{"formula": "SrHgAs2O7", "sg": "P-1", "xc": "r²SCAN", "static dielectric constant": 10.9}
{"formula": "cubic LiBa4Sb3O12", "sg": "No. 229", "xc": "r²SCAN", "static dielectric constant": 24.6}
{"formula": "monoclinic FeOSe", "sg": "No. 14", "xc": "r2SCAN+U and HSE06", "static dielectric constant": 13.9}
{"formula": "rhombohedral barium strontium bismuth oxide (Ba3SrBiO6)", "sg": "No. 148", "xc": "r²SCAN", "static dielectric constant": 25.5}
{"formula": "orthorhombic copper platinum oxide (CuPtO2)", "sg": "No. 53", "xc": "r2SCAN and HSE06", "static dielectric constant": 9.9}
{"formula": "Na2Mn(SO4)2·2H2O", "sg": "P21/c", "xc": "r2SCAN+U and HSE06", "static dielectric constant": 7.5}
{"formula": "hexagonal cesium holmium sulfide (CsHoS2)", "sg": "No. 194", "xc": "r2SCAN and r2SCAN+rVV10", "static dielectric constant": 11.3}
{"formula": "AgIn4GaSe8", "sg": "P-42m", "xc": "r2SCAN and r2SCAN+rVV10", "static dielectric constant": 11.0}